Computed values

## MnFe5Al6 [P4/mmm], +3.38% shear strain between [110] and [001]
PBEsol results
magnetization M: 0.45 μ_B/atom

## orthorhombic Mg₅S₃Se₂ [Immm, No. 71]
PET-MAD-S 1.6 (machine-learned potential) results
cell volume per atom: 18.8 Å3/atom

## triclinic C₆H₈N₃O₅Re [P1̄, No. 2]
r2SCAN+D3(BJ) results
G_Hill: 7.10 GPa
Hill-averaged Young's modulus: 18.19 GPa
isotropic Poisson ratio (VRH): 0.282

## Au2CuIn [P4/mmm]
PBEsol results
formation enthalpy: -0.08 eV atom⁻¹